With DFT (r2SCAN), we obtain for the (041) surface of CoPd in Cmcm a specific surface energy of 1.77 J/m².